Relaxed structures from a DFT study of interstitial Li at the Si core of the basal 90° Shockley partial in SiC (P63mc)

They can include metastable forms and reference structures, such as a clean host or a free molecule. Learned potentials proposed many of the starting structures, and made any amorphous part.

The defect in the dipole's cell (C448LiSi448, charge +3), relaxed in r2SCAN:
897
Lattice="19.5527 -20.1928 -1.5565 17.7566 20.1928 1.5522 0 0 12.3107" pbc="T T T"
Si 8.973 -2.384 -0.184
C 8.889 -5.502 -0.063
C 17.579 -17.964 -0.021
Si 19.377 -17.34 -0.013
C 19.455 -15.449 -0.013
Si 15.946 -14.787 -0.016
Si 21.246 -14.825 -0.013
C 15.97 -12.901 -0.014
C 21.283 -12.923 -0.013
Si 14.209 -12.265 -0.015
Si 19.513 -12.288 -0.012
Si 24.852 -12.317 -0.019
C 14.204 -10.397 -0.014
C 19.519 -10.396 -0.01
C 24.863 -10.402 -0.012
Si 12.43 -9.781 -0.016
Si 17.742 -9.764 -0.011
Si 23.081 -9.764 -0.01
Si 28.433 -9.772 -0.015
C 12.411 -7.912 -0.019
C 17.718 -7.872 -0.008
C 23.071 -7.85 -0.005
C 28.441 -7.835 -0.009
Si 8.882 -7.348 -0.035
Si 14.169 -7.278 -0.011
Si 19.485 -7.244 -0.006
Si 24.851 -7.216 -0.004
Si 30.235 -7.219 -0.017
C 14.129 -5.402 -0.006
C 19.433 -5.352 -0.001
C 24.821 -5.297 0.005
C 30.26 -5.288 -0.022
Si 10.643 -4.883 -0.018
Si 5.408 -4.81 -0.021
Si 15.871 -4.746 -0.002
Si 21.193 -4.715 0.001
Si 26.605 -4.65 0.035
Si 32.096 -4.717 -0.013
C 10.653 -3.054 -0.007
C 5.489 -2.925 -0.019
C 15.775 -2.855 0.008
C 21.082 -2.815 0.005
C 32.203 -2.806 -0.02
Si 13.987 -2.252 0.008
Si 3.79 -2.238 0.01
Si 19.257 -2.2 0.006
Si 30.459 -2.188 -0.018
Si 24.616 -2.132 0.032
C 13.788 -0.365 0.033
C 19.055 -0.313 0.013
C 24.218 -0.27 -0.017
C 36.002 -0.303 -0.016
C 26.542 -2.704 0.091
C 4.052 -0.346 0.069
Si 5.933 0.243 0.123
Si 11.991 0.23 0.075
Si 27.076 0.612 0.411
Si 9.406 0.205 1.203
C 8.071 -3.026 1.363
Si 25.029 0.548 1.439
C 8.969 2.096 1.414
C 20.23 -17.98 1.529
C 22.119 -15.467 1.528
C 16.807 -15.43 1.522
Si 23.921 -14.854 1.521
Si 18.59 -14.805 1.524
C 13.326 -12.876 1.524
C 18.623 -12.911 1.526
C 23.953 -12.942 1.522
Si 16.859 -12.276 1.524
Si 22.179 -12.299 1.526
C 11.549 -10.404 1.524
C 16.859 -10.395 1.526
C 22.189 -10.397 1.529
C 27.539 -10.412 1.523
Si 9.772 -9.799 1.522
Si 15.085 -9.77 1.526
Si 20.407 -9.765 1.529
Si 25.759 -9.766 1.527
C 9.764 -7.939 1.511
C 15.062 -7.89 1.526
C 20.388 -7.864 1.533
C 25.76 -7.838 1.533
Si 11.528 -7.319 1.526
Si 16.822 -7.255 1.531
Si 22.162 -7.235 1.534
Si 27.547 -7.207 1.536
C 6.255 -5.455 1.516
C 11.508 -5.461 1.53
C 16.771 -5.369 1.536
C 22.114 -5.335 1.539
C 27.554 -5.276 1.546
Si 8.028 -4.874 1.457
Si 13.239 -4.784 1.532
Si 18.522 -4.728 1.539
Si 23.882 -4.691 1.543
Si 29.383 -4.677 1.534
C 2.886 -2.871 1.54
C 13.168 -2.894 1.545
C 18.414 -2.832 1.547
C 29.457 -2.765 1.527
Si 6.372 -2.357 1.526
Si 11.394 -2.308 1.528
Si 21.926 -2.181 1.549
Si 33.137 -2.179 1.532
C 1.339 -0.317 1.547
C 33.355 -0.283 1.49
Si 35.169 0.34 1.518
Si 29.959 0.419 1.516
C 3.352 2.193 1.549
C 30.089 2.295 1.543
Si 5.184 2.795 1.544
Si 10.753 2.757 1.517
Si 21.461 2.871 1.55
Si 31.873 2.908 1.533
C 5.248 4.696 1.535
C 10.689 4.66 1.533
C 16.07 4.713 1.547
C 31.923 4.785 1.536
Si 7.057 5.304 1.509
Si 12.47 5.314 1.542
Si 17.837 5.357 1.548
Si 28.428 5.477 1.54
C 7.077 7.227 1.528
C 12.445 7.226 1.543
C 17.8 7.251 1.546
C 23.12 7.286 1.547
C 28.426 7.331 1.538
Si 10.655 7.849 1.539
Si 16.012 7.87 1.546
Si 21.339 7.893 1.546
Si 26.651 7.929 1.544
C 10.658 9.771 1.542
C 16.007 9.765 1.545
C 21.328 9.766 1.544
C 26.643 9.782 1.537
Si 14.23 10.399 1.544
Si 19.556 10.398 1.545
Si 24.865 10.389 1.54
C 14.25 12.309 1.546
C 19.571 12.288 1.545
C 24.865 12.253 1.535
Si 16.041 12.927 1.546
Si 21.346 12.901 1.542
C 16.094 14.824 1.547
C 21.388 14.781 1.543
Si 17.894 15.449 1.548
Si 16.26 17.993 1.547
C 23.767 -2.789 1.554
Si 16.607 -2.216 1.55
Si 27.643 -2.134 1.61
C 11.156 -0.42 1.595
C 16.399 -0.33 1.57
C 21.692 -0.295 1.554
Si 3.153 0.302 1.565
Si 14.57 0.286 1.59
Si 19.887 0.33 1.556
C 14.385 2.179 1.555
C 19.726 2.22 1.552
C 24.904 2.398 1.561
Si 16.153 2.823 1.553
Si 26.65 3.028 1.596
C 21.398 4.75 1.551
C 26.663 4.865 1.569
Si 23.141 5.415 1.553
C 18.002 17.347 1.552
C 28.158 -0.241 1.669
C 6.745 -0.522 1.758
C 8.276 -0.526 2.472
Si 8.807 -2.355 2.906
Si 8.881 -7.335 3.045
C 8.877 -5.477 3.02
C 30.816 -0.25 3.001
C 24.411 -0.243 3.03
Si 32.574 0.368 3.042
Si 7.943 2.717 2.972
C 7.955 4.641 3.027
C 17.573 -17.962 3.06
Si 19.372 -17.339 3.065
C 19.452 -15.448 3.064
Si 15.958 -14.772 3.061
Si 21.244 -14.823 3.065
C 15.977 -12.893 3.064
C 21.281 -12.922 3.064
Si 14.212 -12.266 3.063
Si 19.512 -12.287 3.065
Si 24.855 -12.319 3.059
C 14.206 -10.399 3.065
C 19.519 -10.396 3.068
C 24.865 -10.403 3.065
Si 12.432 -9.786 3.063
Si 17.741 -9.765 3.067
Si 23.082 -9.764 3.068
Si 28.433 -9.772 3.065
C 12.417 -7.922 3.06
C 17.718 -7.873 3.07
C 23.073 -7.849 3.071
C 28.441 -7.837 3.074
Si 14.171 -7.279 3.064
Si 19.485 -7.245 3.072
Si 24.854 -7.215 3.072
Si 30.235 -7.219 3.076
C 14.131 -5.404 3.067
C 19.433 -5.352 3.077
C 24.827 -5.296 3.075
C 30.261 -5.293 3.083
Si 5.409 -4.816 3.065
Si 10.616 -4.827 3.05
Si 15.87 -4.745 3.075
Si 21.193 -4.715 3.079
Si 32.09 -4.705 3.073
Si 26.615 -4.65 3.074
C 5.495 -2.94 3.073
C 10.574 -2.934 3.058
C 15.77 -2.852 3.085
C 21.082 -2.816 3.089
C 32.179 -2.802 3.073
C 26.566 -2.704 3.072
Si 3.785 -2.247 3.08
Si 13.977 -2.246 3.09
Si 19.26 -2.202 3.088
Si 24.674 -2.134 3.055
Si 30.417 -2.123 3.067
C 13.701 -0.364 3.145
C 3.971 -0.35 3.108
C 19.064 -0.316 3.095
C 35.995 -0.301 3.07
Si 5.766 0.24 3.145
Si 0.507 0.322 3.09
Si 17.249 0.313 3.099
Si 22.55 0.365 3.067
C 6.068 2.131 3.067
C 11.664 2.121 3.089
C 17.076 2.205 3.091
C 22.357 2.247 3.093
C 32.712 2.258 3.065
C 27.532 2.38 3.121
Si 2.491 2.83 3.091
Si 13.453 2.783 3.094
Si 18.824 2.846 3.089
Si 24.059 2.948 3.103
Si 34.495 2.877 3.069
Si 29.286 3.021 3.073
C 13.379 4.681 3.084
C 18.745 4.73 3.088
C 24.032 4.808 3.104
C 29.302 4.86 3.071
Si 9.759 5.276 3.067
Si 15.156 5.336 3.086
Si 20.498 5.378 3.088
Si 25.778 5.466 3.101
Si 31.078 5.451 3.073
C 9.759 7.207 3.076
C 15.123 7.239 3.085
C 20.466 7.262 3.086
C 25.77 7.32 3.088
Si 7.978 7.856 3.07
Si 13.333 7.858 3.084
Si 18.682 7.88 3.085
Si 23.992 7.913 3.086
Si 29.313 7.933 3.076
C 13.332 9.767 3.084
C 18.672 9.766 3.084
C 23.982 9.773 3.08
Si 11.554 10.412 3.082
Si 16.898 10.399 3.084
Si 22.209 10.395 3.082
C 11.568 12.342 3.085
C 16.917 12.298 3.085
C 22.216 12.272 3.08
Si 13.369 12.941 3.086
Si 18.7 12.918 3.084
Si 23.989 12.872 3.074
C 13.413 14.846 3.087
C 18.752 14.808 3.086
Si 20.539 15.428 3.084
Si 15.228 15.462 3.087
C 15.333 17.364 3.088
Si 18.912 17.979 3.093
Si 11.819 0.221 3.191
Si 27.889 0.574 3.371
Si 8.339 0.214 4.294
Si 29.987 0.564 4.448
C 8.057 -3.005 4.497
C 8.797 2.081 4.504
C 20.229 -17.978 4.603
C 22.118 -15.465 4.602
C 16.804 -15.431 4.601
Si 23.921 -14.852 4.596
Si 18.589 -14.806 4.604
C 13.324 -12.88 4.603
C 18.622 -12.912 4.604
C 23.952 -12.941 4.597
Si 16.86 -12.275 4.604
Si 22.178 -12.299 4.602
C 11.549 -10.405 4.602
C 16.859 -10.395 4.606
C 22.189 -10.397 4.606
C 27.538 -10.413 4.601
Si 9.773 -9.8 4.597
Si 15.085 -9.768 4.604
Si 20.408 -9.764 4.606
Si 25.759 -9.766 4.604
C 9.765 -7.941 4.584
C 15.061 -7.888 4.605
C 20.391 -7.861 4.61
C 25.758 -7.837 4.61
Si 11.527 -7.317 4.59
Si 16.821 -7.255 4.608
Si 22.166 -7.232 4.611
Si 27.542 -7.199 4.612
C 6.256 -5.461 4.597
C 11.506 -5.455 4.583
C 16.77 -5.37 4.613
C 22.124 -5.327 4.615
C 27.532 -5.256 4.621
Si 8.02 -4.865 4.556
Si 13.246 -4.795 4.606
Si 18.521 -4.729 4.616
Si 23.898 -4.684 4.614
Si 29.337 -4.625 4.606
C 2.889 -2.865 4.621
C 13.181 -2.916 4.617
C 18.41 -2.835 4.623
C 23.818 -2.766 4.618
C 29.33 -2.634 4.597
Si 11.413 -2.362 4.628
Si 6.376 -2.298 4.609
Si 16.606 -2.218 4.624
Si 21.953 -2.188 4.62
Si 33.126 -2.176 4.606
Si 27.396 -2.111 4.65
C 1.357 -0.317 4.637
C 16.409 -0.331 4.633
C 21.746 -0.298 4.617
C 33.349 -0.28 4.599
Si 14.594 0.288 4.646
Si 19.9 0.332 4.626
Si 35.164 0.342 4.612
Si 25.142 0.409 4.595
C 3.367 2.188 4.633
C 14.401 2.181 4.628
C 19.731 2.22 4.63
C 24.973 2.29 4.629
C 30.148 2.405 4.601
Si 10.683 2.684 4.601
Si 5.204 2.78 4.627
Si 16.16 2.826 4.628
Si 21.462 2.872 4.626
Si 26.672 3.001 4.633
Si 31.907 2.953 4.602
C 10.656 4.619 4.612
C 5.256 4.686 4.615
C 16.074 4.714 4.625
C 21.399 4.75 4.63
C 26.669 4.842 4.637
C 31.943 4.817 4.61
Si 7.064 5.29 4.588
Si 12.452 5.294 4.619
Si 17.838 5.359 4.625
Si 23.14 5.421 4.632
Si 28.431 5.47 4.616
C 7.08 7.22 4.605
C 12.436 7.215 4.62
C 17.801 7.252 4.624
C 23.118 7.289 4.628
C 28.427 7.325 4.617
Si 10.653 7.849 4.616
Si 16.013 7.87 4.623
Si 21.338 7.894 4.625
Si 26.652 7.927 4.623
C 10.658 9.771 4.62
C 16.007 9.766 4.623
C 21.328 9.767 4.621
C 26.643 9.779 4.615
Si 14.23 10.401 4.623
Si 19.556 10.398 4.622
Si 24.867 10.391 4.617
C 14.25 12.311 4.625
C 19.57 12.287 4.623
C 24.866 12.257 4.612
Si 16.041 12.928 4.624
Si 21.346 12.9 4.621
C 16.094 14.825 4.626
C 21.387 14.779 4.621
Si 17.894 15.45 4.626
C 18.002 17.349 4.632
Si 16.258 17.994 4.629
C 6.593 -0.402 4.687
C 26.911 -0.253 4.718
Si 3.182 0.298 4.665
C 11.025 -0.533 4.839
C 9.483 -0.553 5.514
Si 8.973 -2.384 5.971
C 17.576 -17.963 6.134
Si 19.376 -17.339 6.142
C 19.454 -15.449 6.142
Si 15.947 -14.784 6.139
Si 21.246 -14.825 6.142
C 15.97 -12.9 6.142
C 21.282 -12.922 6.142
Si 14.21 -12.263 6.141
Si 19.513 -12.288 6.143
Si 24.853 -12.317 6.136
C 14.204 -10.396 6.142
C 19.519 -10.396 6.144
C 24.864 -10.403 6.143
Si 12.429 -9.782 6.14
Si 17.742 -9.764 6.144
Si 23.081 -9.765 6.145
Si 28.433 -9.771 6.141
C 12.41 -7.913 6.136
C 17.718 -7.872 6.147
C 23.072 -7.85 6.149
C 28.44 -7.836 6.147
Si 8.882 -7.348 6.12
Si 14.169 -7.278 6.144
Si 19.486 -7.245 6.149
Si 24.852 -7.217 6.15
Si 30.231 -7.213 6.141
C 8.888 -5.502 6.093
C 14.128 -5.403 6.149
C 30.251 -5.281 6.139
Si 10.643 -4.883 6.138
Si 5.409 -4.81 6.134
Si 32.077 -4.691 6.143
C 10.652 -3.054 6.149
C 5.49 -2.925 6.137
C 32.144 -2.774 6.136
Si 30.36 -2.113 6.122
C 36.006 -0.303 6.143
C 30.604 -0.207 6.066
Si 32.509 0.387 6.114
C 11.691 2.122 6.144
C 32.695 2.265 6.145
Si 7.954 2.721 6.091
Si 24.082 2.935 6.148
Si 29.305 2.997 6.146
C 7.958 4.644 6.127
Si 9.76 5.28 6.146
Si 7.978 7.856 6.148
C 19.434 -5.352 6.153
C 24.825 -5.297 6.157
Si 15.871 -4.747 6.153
Si 21.194 -4.716 6.153
Si 26.613 -4.654 6.177
C 15.773 -2.856 6.162
C 21.085 -2.815 6.155
C 26.561 -2.713 6.22
Si 13.985 -2.252 6.163
Si 3.791 -2.238 6.165
Si 19.259 -2.203 6.159
Si 24.67 -2.163 6.181
C 13.786 -0.365 6.188
C 4.053 -0.346 6.224
C 19.064 -0.315 6.164
C 24.388 -0.26 6.167
Si 11.99 0.23 6.229
Si 0.503 0.324 6.163
Si 17.238 0.313 6.174
Si 22.51 0.372 6.166
C 6.099 2.14 6.183
C 17.073 2.204 6.17
C 22.369 2.249 6.169
C 27.535 2.363 6.185
Si 2.488 2.833 6.165
Si 13.465 2.795 6.157
Si 18.823 2.845 6.168
Si 34.491 2.877 6.151
C 13.383 4.688 6.159
C 18.744 4.729 6.165
C 24.042 4.791 6.168
C 29.297 4.841 6.156
Si 15.159 5.339 6.161
Si 20.497 5.377 6.166
Si 25.788 5.449 6.174
Si 31.076 5.445 6.15
C 9.759 7.209 6.154
C 15.124 7.241 6.161
C 20.465 7.261 6.164
C 25.773 7.307 6.165
Si 13.334 7.857 6.158
Si 18.681 7.88 6.163
Si 23.994 7.909 6.164
Si 29.313 7.932 6.155
C 13.333 9.765 6.16
C 18.672 9.765 6.162
C 23.985 9.77 6.158
Si 11.555 10.409 6.161
Si 16.898 10.399 6.162
Si 22.21 10.393 6.159
C 11.572 12.334 6.166
C 16.918 12.298 6.163
C 22.217 12.27 6.158
Si 13.369 12.944 6.166
Si 18.7 12.918 6.162
Si 23.99 12.869 6.153
C 18.752 14.809 6.164
C 13.412 14.851 6.169
Si 20.54 15.431 6.163
Si 15.226 15.464 6.166
C 15.327 17.366 6.168
Si 18.915 17.98 6.173
Si 5.934 0.243 6.278
Si 27.463 0.569 6.266
Si 9.405 0.205 7.358
C 8.071 -3.026 7.519
Si 8.028 -4.874 7.613
C 33.352 -0.278 7.641
Si 29.939 0.462 7.643
C 8.969 2.096 7.569
C 20.23 -17.98 7.684
C 22.119 -15.467 7.683
C 16.805 -15.43 7.677
Si 23.921 -14.854 7.677
Si 18.589 -14.805 7.679
C 13.326 -12.875 7.68
C 18.622 -12.911 7.681
C 23.953 -12.942 7.677
Si 16.859 -12.276 7.68
Si 22.178 -12.3 7.681
C 11.548 -10.406 7.679
C 16.859 -10.395 7.682
C 22.189 -10.398 7.683
C 27.539 -10.412 7.679
Si 9.772 -9.8 7.677
Si 15.085 -9.77 7.682
Si 20.406 -9.766 7.684
Si 25.758 -9.766 7.682
C 9.764 -7.94 7.666
C 15.061 -7.89 7.682
C 20.388 -7.864 7.688
C 25.758 -7.839 7.688
Si 11.528 -7.319 7.681
Si 16.822 -7.255 7.686
Si 22.161 -7.237 7.689
Si 27.545 -7.207 7.69
C 6.256 -5.455 7.671
C 11.508 -5.461 7.686
C 16.771 -5.37 7.691
C 22.114 -5.337 7.693
C 27.548 -5.276 7.7
Si 13.239 -4.784 7.687
Si 18.522 -4.729 7.693
Si 23.882 -4.7 7.693
Si 29.368 -4.658 7.688
C 2.887 -2.871 7.695
C 13.167 -2.894 7.701
C 18.412 -2.834 7.698
C 23.772 -2.792 7.694
C 29.412 -2.73 7.688
Si 6.372 -2.357 7.681
Si 11.394 -2.308 7.684
Si 16.605 -2.217 7.703
Si 21.929 -2.191 7.696
Si 33.114 -2.174 7.675
Si 27.596 -2.131 7.73
C 1.342 -0.317 7.702
C 16.395 -0.331 7.72
C 21.713 -0.297 7.699
Si 3.154 0.302 7.721
Si 14.568 0.286 7.743
Si 19.887 0.33 7.703
Si 35.169 0.341 7.671
Si 24.908 0.53 7.71
C 3.353 2.193 7.704
C 14.384 2.179 7.71
C 19.734 2.22 7.705
C 24.956 2.334 7.72
C 30.075 2.32 7.697
Si 5.184 2.795 7.699
Si 10.753 2.757 7.673
Si 16.152 2.823 7.707
Si 21.466 2.875 7.707
Si 31.876 2.917 7.688
C 5.249 4.696 7.691
C 10.689 4.66 7.688
C 16.069 4.713 7.702
C 21.401 4.749 7.705
C 26.673 4.823 7.716
C 31.921 4.79 7.691
Si 7.057 5.304 7.665
Si 12.469 5.314 7.697
Si 17.835 5.358 7.703
Si 23.146 5.407 7.708
Si 28.431 5.472 7.697
C 7.077 7.227 7.683
C 12.444 7.226 7.698
C 17.799 7.251 7.701
C 23.122 7.278 7.702
C 28.425 7.325 7.693
Si 10.655 7.849 7.695
Si 16.011 7.87 7.701
Si 21.34 7.89 7.701
Si 26.652 7.926 7.699
C 10.658 9.772 7.699
C 16.006 9.765 7.701
C 21.33 9.764 7.699
C 26.644 9.779 7.692
Si 14.229 10.4 7.7
Si 19.558 10.397 7.7
Si 24.866 10.389 7.695
C 14.249 12.311 7.703
C 19.572 12.287 7.7
C 24.865 12.252 7.69
Si 16.041 12.928 7.702
Si 21.347 12.9 7.698
C 16.093 14.825 7.704
C 21.389 14.781 7.698
Si 17.893 15.449 7.704
C 18.001 17.347 7.709
Si 16.257 17.994 7.704
C 11.156 -0.42 7.75
C 27.898 -0.222 7.839
Si 26.699 2.978 7.762
C 6.745 -0.522 7.913
C 8.277 -0.526 8.627
Si 8.807 -2.356 9.062
C 30.779 -0.24 9.118
Si 7.943 2.717 9.127
C 17.572 -17.963 9.213
Si 19.372 -17.339 9.22
C 19.451 -15.448 9.219
Si 15.957 -14.773 9.218
Si 21.244 -14.824 9.22
C 15.977 -12.893 9.22
C 21.281 -12.922 9.22
Si 14.212 -12.267 9.221
Si 19.512 -12.288 9.221
Si 24.854 -12.319 9.214
C 14.206 -10.4 9.221
C 19.518 -10.397 9.223
C 24.865 -10.403 9.221
Si 12.432 -9.787 9.218
Si 17.741 -9.765 9.222
Si 23.081 -9.766 9.223
Si 28.432 -9.77 9.221
C 12.417 -7.923 9.214
C 17.717 -7.873 9.225
C 23.071 -7.852 9.227
C 28.439 -7.834 9.23
Si 8.881 -7.335 9.2
Si 14.171 -7.279 9.219
Si 19.484 -7.246 9.227
Si 24.85 -7.22 9.227
Si 30.231 -7.212 9.23
C 8.877 -5.477 9.176
C 14.132 -5.404 9.222
C 19.432 -5.354 9.232
C 24.819 -5.303 9.231
C 30.252 -5.278 9.238
Si 5.409 -4.816 9.22
Si 10.616 -4.827 9.206
Si 15.871 -4.745 9.23
Si 21.192 -4.718 9.233
Si 26.603 -4.663 9.226
Si 32.084 -4.699 9.227
C 5.495 -2.94 9.228
C 10.574 -2.934 9.214
C 15.771 -2.852 9.239
C 21.079 -2.819 9.235
C 32.163 -2.793 9.229
C 26.528 -2.718 9.207
Si 3.786 -2.248 9.235
Si 13.977 -2.246 9.245
Si 19.255 -2.203 9.238
Si 24.644 -2.167 9.217
Si 30.394 -2.117 9.215
C 19.052 -0.316 9.237
C 24.383 -0.272 9.23
C 35.996 -0.301 9.222
Si 0.508 0.322 9.244
Si 17.243 0.313 9.247
Si 22.496 0.365 9.244
Si 32.566 0.374 9.178
C 6.069 2.131 9.222
C 11.664 2.121 9.244
C 17.074 2.205 9.243
C 22.363 2.246 9.247
C 32.704 2.261 9.22
Si 2.491 2.83 9.246
Si 13.452 2.783 9.249
Si 18.821 2.847 9.242
Si 34.494 2.878 9.224
Si 29.286 3.031 9.245
C 7.955 4.641 9.182
C 13.378 4.681 9.239
C 18.743 4.73 9.241
C 29.302 4.864 9.232
Si 9.759 5.276 9.222
Si 15.156 5.336 9.241
Si 20.497 5.379 9.243
Si 31.078 5.453 9.232
C 9.758 7.207 9.232
C 15.123 7.239 9.24
C 20.465 7.262 9.24
C 25.773 7.307 9.239
Si 7.978 7.856 9.226
Si 13.332 7.858 9.239
Si 18.681 7.88 9.239
Si 23.994 7.908 9.239
Si 29.312 7.93 9.234
C 13.331 9.768 9.239
C 18.672 9.765 9.239
C 23.984 9.769 9.235
Si 11.553 10.414 9.238
Si 16.898 10.399 9.239
Si 22.21 10.393 9.237
C 11.565 12.346 9.242
C 16.918 12.298 9.239
C 22.217 12.27 9.236
Si 13.366 12.949 9.239
Si 18.7 12.918 9.239
Si 23.989 12.872 9.229
C 18.752 14.808 9.241
C 13.405 14.857 9.24
Si 20.54 15.428 9.239
Si 15.222 15.466 9.241
C 15.319 17.368 9.24
Si 18.913 17.979 9.247
C 13.701 -0.364 9.3
C 3.971 -0.35 9.263
Si 5.767 0.24 9.301
Si 11.819 0.221 9.346
C 27.542 2.381 9.312
Si 24.075 2.931 9.285
C 24.04 4.789 9.252
Si 25.786 5.448 9.255
Si 27.85 0.58 9.619
Si 8.34 0.214 10.449
Si 30.022 0.585 10.58
C 9.764 -7.942 10.739
Si 11.527 -7.317 10.744
C 11.506 -5.455 10.739
Si 8.02 -4.865 10.712
C 8.057 -3.005 10.652
Si 33.139 -2.178 10.748
C 33.342 -0.281 10.739
C 8.797 2.081 10.659
Si 7.064 5.29 10.744
C 20.228 -17.978 10.758
C 22.118 -15.465 10.757
C 16.804 -15.433 10.756
Si 23.921 -14.853 10.752
Si 18.589 -14.807 10.759
C 13.322 -12.884 10.759
C 18.622 -12.913 10.76
C 23.952 -12.941 10.753
Si 16.859 -12.276 10.76
Si 22.178 -12.3 10.758
C 11.549 -10.404 10.756
C 16.859 -10.395 10.762
C 22.188 -10.398 10.761
C 27.538 -10.413 10.756
Si 9.772 -9.801 10.752
Si 15.085 -9.768 10.759
Si 20.407 -9.765 10.762
Si 25.758 -9.766 10.76
C 15.061 -7.888 10.76
C 20.389 -7.863 10.765
C 25.757 -7.836 10.766
Si 16.821 -7.254 10.764
Si 22.163 -7.234 10.767
Si 27.54 -7.198 10.769
C 6.256 -5.461 10.752
C 16.77 -5.37 10.768
C 22.118 -5.332 10.772
C 27.526 -5.248 10.781
Si 13.246 -4.795 10.761
Si 18.521 -4.728 10.772
Si 23.89 -4.692 10.774
Si 29.331 -4.623 10.767
C 2.889 -2.865 10.775
C 13.182 -2.916 10.773
C 18.412 -2.833 10.777
C 23.796 -2.781 10.774
C 29.325 -2.617 10.772
Si 11.414 -2.362 10.784
Si 6.376 -2.298 10.764
Si 16.607 -2.216 10.779
Si 21.931 -2.187 10.774
Si 27.287 -2.14 10.789
C 6.593 -0.402 10.843
C 1.356 -0.317 10.792
C 16.409 -0.33 10.786
C 21.68 -0.301 10.764
Si 3.182 0.298 10.82
Si 14.594 0.288 10.801
Si 19.873 0.33 10.774
Si 35.162 0.341 10.759
Si 25.096 0.388 10.809
C 3.367 2.188 10.788
C 14.4 2.181 10.783
C 19.722 2.22 10.78
C 24.963 2.279 10.804
C 30.145 2.407 10.765
Si 10.684 2.683 10.757
Si 5.204 2.78 10.782
Si 16.16 2.826 10.782
Si 21.454 2.873 10.786
Si 26.663 2.996 10.833
Si 31.907 2.955 10.765
C 10.656 4.619 10.768
C 5.256 4.686 10.771
C 16.074 4.714 10.779
C 21.396 4.751 10.78
C 26.663 4.841 10.798
C 31.942 4.816 10.768
Si 12.452 5.294 10.775
Si 17.838 5.359 10.78
Si 23.138 5.42 10.784
Si 28.428 5.465 10.783
C 7.08 7.219 10.761
C 12.436 7.215 10.775
C 17.801 7.252 10.779
C 23.118 7.288 10.777
C 28.426 7.322 10.775
Si 10.652 7.85 10.771
Si 16.013 7.87 10.778
Si 21.338 7.894 10.778
Si 26.652 7.924 10.777
C 10.657 9.772 10.775
C 16.007 9.766 10.777
C 21.328 9.767 10.776
C 26.643 9.777 10.769
Si 14.23 10.402 10.776
Si 19.556 10.398 10.777
Si 24.867 10.39 10.772
C 14.25 12.312 10.776
C 19.571 12.287 10.778
C 24.866 12.257 10.767
Si 16.042 12.928 10.777
Si 21.346 12.9 10.775
C 16.094 14.826 10.778
C 21.387 14.779 10.776
Si 17.894 15.45 10.779
C 18.001 17.35 10.784
Si 16.257 17.994 10.778
C 11.026 -0.532 10.994
C 26.883 -0.247 10.971
C 9.484 -0.553 11.67
Li 28.715 -0.782 11.961
C 30.65 -0.23 12.211
Si 7.954 2.721 12.247
Si 0.501 0.324 12.317
Si 17.236 0.313 12.331
Si 22.47 0.352 12.309
Si 32.517 0.378 12.267
C 6.099 2.14 12.339
C 11.691 2.122 12.3
C 17.07 2.204 12.325
C 22.344 2.245 12.317
C 32.699 2.258 12.3
Si 2.488 2.833 12.32
Si 13.465 2.795 12.313
Si 18.82 2.844 12.323
Si 24.052 2.947 12.321
Si 34.492 2.874 12.307
Si 29.269 2.965 12.325
C 7.958 4.644 12.282
C 13.384 4.688 12.314
C 18.743 4.729 12.32
C 24.029 4.806 12.315
C 29.294 4.825 12.317
Si 9.76 5.28 12.302
Si 15.159 5.339 12.316
Si 20.497 5.378 12.321
Si 31.069 5.438 12.31
Si 25.778 5.46 12.331
C 9.759 7.209 12.309
C 15.125 7.24 12.316
C 20.465 7.262 12.318
C 25.769 7.316 12.318
Si 7.978 7.856 12.303
Si 13.334 7.857 12.313
Si 18.682 7.88 12.318
Si 23.992 7.911 12.317
Si 29.313 7.933 12.311
C 13.333 9.766 12.314
C 18.672 9.765 12.317
C 23.982 9.772 12.312
Si 11.555 10.409 12.314
Si 16.898 10.399 12.316
Si 22.209 10.394 12.315
C 11.572 12.333 12.316
C 16.917 12.298 12.317
C 22.216 12.271 12.313
Si 13.371 12.94 12.316
Si 18.7 12.919 12.317
Si 23.99 12.869 12.308
C 13.416 14.845 12.316
C 18.752 14.809 12.318
Si 20.54 15.431 12.318
Si 15.229 15.462 12.317
C 15.334 17.365 12.316
Si 18.914 17.98 12.327
C 27.506 2.378 12.379
